Simulation summary

Within r²SCAN+rVV10 on rescaled rev-vdW-DF2 geometries, Ir substituting for one Cu atom at a depth of 3.5 Å in Al-terminated θ-CuAl2(001) (remark: the same calculation in rev-vdW-DF2 missed its lab check on pure metals) is found to have a reaction energy ΔE for host + Ir(s) → Ir-substituted host + Cu(s) of -1.82 eV.